r²SCAN predicts that a (001)-oriented surface of FeB (iron monoboride) (space group Cmcm) (top layer FeB, then FeB) has a displacement of surface iron atoms away from the middle of the slab of -0.10 Å and a displacement of surface boron atoms away from the middle of the slab of -0.02 Å.